First-principles data

We ran r2SCAN+rVV10 on a free-standing (011) film of 8 cation layers cut from polar orthorhombic (Pca21) Hf0.5Zr0.5O2 (polar axis c, Hf and Zr in alternate planes, bare) (remark: not checked against measurements; it may have no barrier to the lower form; only metastable; the k-mesh can miss a band edge) and found that its bulk-based EA of the positively polarized surface is 0.80 eV and its bulk-referenced electron affinity (negative polarization face) is 2.54 eV.